Calculated properties

Compound	Method	Distance to the nearest Se atom (at the easiest hop's saddle) [Å]	Height above the clean surface's outermost atom (at the easiest hop's saddle) [Å]	Bader charge (at the easiest hop's saddle) [e]	Magnitude of its Hirshfeld spin moment (at the easiest hop's saddle) [μB]
lone magnesium adatom on monolayer WSe2	r²SCAN+rVV10	3.28	2.81	0.29	0.00
lone zinc adatom on monolayer MoSe2	r²SCAN+rVV10	3.35	2.87	0.06	0.00